First-principles data

r2SCAN meta-GGA predicts that Mn5Si3-type Y5Si3 has an incompressibility of 75 GPa.

r2SCAN meta-GGA predicts that Bi16Ti15MoO56 [P-1] has a ΔHf of -2.3 eV atom⁻¹.

r2SCAN meta-GGA gives Sc5Ga6 [Cmmm] a density of 4.96 g/cm³, an energy relative to competing phases of 26 meV/atom, a cohesion energy of 4.03 eV atom⁻¹ and an electronic DOS g(EF) of 0.64 per eV per atom.

r2SCAN meta-GGA gives Li5RhZn2 [R-3m] a ΔHf of -0.2 eV atom⁻¹.

the study of a defect (r²SCAN+rVV10, against HSE06's band edges) gives As-site Sn in As2Te2Se [R-3m] a defect formation energy for a midgap Fermi level, minimized over the allowed atomic chemical potentials of 0.42 eV.

r2SCAN meta-GGA gives Lu2WO6 [P2/c] an incompressibility of 180 GPa.

r2SCAN meta-GGA predicts that MgHgSn2P4 [I-4] has a magnetic moment per atom of 0.0 μB/atom.

r²SCAN+rVV10 predicts that the (010) surface of Ag8Cd4Ge3NbTe12Se4 [Cm] has a surface energy γ of 0.4 J/m^2.

r2SCAN meta-GGA gives TaMnB3 [Cmcm] an incompressibility of 266 GPa.

r²SCAN+rVV10 predicts that RuCd8Sn7Sb8As8 [P1] has an incompressibility of 52 GPa.

r2SCAN meta-GGA predicts that NiFeV4O12 [P-1] (remark: the magnetic order is undecided) has a magnetic moment per atom of 0.3 μB/atom.

r2SCAN meta-GGA predicts that Y4IrGa12 [Im-3m] has a density of 7.33 g/cm³, an energy relative to competing phases of 18 meV/atom, a cohesion energy of 4.05 eV atom⁻¹ and an electronic DOS g(EF) of 0.27 per eV per atom.